Simulation summary

Task: estimate the HSE06-D3(BJ)//r2SCAN+rVV10 with a ωB97M-V cluster correction result for the reaction O-H* + O-Pd(hfac)* → (O)2Pd* + Hhfac (later ligand exchange; following O-H* + Pd(hfac)2 → O-Pd(hfac)* + Hhfac; the grafted Pd is bonded to one O and one OH of the surface) on non-crystalline SiO₂ bearing 4.1 surface OH groups per nm² (in-plane supercell area of 1.45 nm²) (remark: r2SCAN+rVV10 missed its lab check on barriers; may be largely strain; one patch of a glass that a learned potential made; the path ends above the lowest product, and the step's own rise may be far lower).
Answer: overall barrier for reaction and desorption, taken as the largest uphill energy difference from any earlier to any later state 3.36 eV

Q: What does BEEF-vdW on rescaled rev-vdW-DF2 geometries give for inward diffusion of F at the Si/Ti-terminated C54-TiSi2(131) surface (axes a < b < c, the most weakly bound atom of an adsorbed layer of 5.4 F atoms/nm² (4 per cell), with the others left on the surface, from its most stable site on the surface to that up to 2.15 Å deep) (remark: not checked against measurements; the saddle leads to a state with a displaced host atom)?
A: The zero-point-exclusive overall barrier height is 2.65 eV.